{"formula": "hexagonal Rb₅PdAs₂", "sg": "P6₃/mmc", "xc": "r2SCAN+rVV10", "As 4p orbital occupancy per atom": 4.5, "EF-referenced center of mass of the occupied As 4p partial DOS [eV]": -1.36}
{"formula": "monoclinic BaSr₅Po₆", "sg": "C2/m", "xc": "r2SCAN+rVV10", "Ba 5p orbital occupancy per atom": 6.0, "barium 5p band centre (filled states only, valence band top at zero) [eV]": -12.96, "Po 6p orbital occupancy per atom": 5.4, "polonium 6p band centre (filled states only, valence band top at zero) [eV]": -1.32}
{"formula": "Tl4Pu3TiS8", "sg": "R-3m", "xc": "r2SCAN+rVV10", "Tl 6s orbital occupancy per atom": 1.9, "thallium 6s band centre (filled states only, valence band top at zero) [eV]": -5.27, "Tl 6p orbital occupancy per atom": 0.9, "Pu 6d orbital occupancy per atom": 2.1, "Pu 5f orbital occupancy per atom": 5.3, "plutonium 5f band centre (filled states only, valence band top at zero) [eV]": -0.90}
{"formula": "Y6Fe2In", "sg": "Immm", "xc": "r2SCAN", "In 5p orbital occupancy per atom": 2.7, "EF-referenced center of mass of the occupied In 5p partial DOS [eV]": -1.62}
{"formula": "tetragonal YNiGa₃", "sg": "I4̄m2", "xc": "r2SCAN", "Ga 4p orbital occupancy per atom": 2.4, "EF-referenced center of mass of the occupied Ga 4p partial DOS [eV]": -3.45}
{"formula": "monoclinic BaRhAuBi₂", "sg": "P2₁/m", "xc": "r2SCAN+rVV10", "Ba 5p orbital occupancy per atom": 6.0, "EF-referenced center of mass of the occupied Ba 5p partial DOS [eV]": -13.66, "Rh 4d orbital occupancy per atom": 8.6, "EF-referenced center of mass of the occupied Rh 4d partial DOS [eV]": -2.13, "Au 5d orbital occupancy per atom": 9.8, "EF-referenced center of mass of the occupied Au 5d partial DOS [eV]": -4.43}
{"formula": "monoclinic C₄H₁₄Cl₂N₂Pd", "sg": "P2₁/c", "xc": "r2SCAN+rVV10", "C 2p orbital occupancy per atom": 3.2, "carbon 2p band centre (filled states only, valence band top at zero) [eV]": -5.26, "Cl 3p orbital occupancy per atom": 5.6, "chlorine 3p band centre (filled states only, valence band top at zero) [eV]": -1.94}
{"formula": "orthorhombic Ti₃Ir", "sg": "Immm", "xc": "r2SCAN", "Ti 3d orbital occupancy per atom": 2.9, "EF-referenced center of mass of the occupied Ti 3d partial DOS [eV]": -1.65, "Ir 5d orbital occupancy per atom": 7.9, "EF-referenced center of mass of the occupied Ir 5d partial DOS [eV]": -3.67}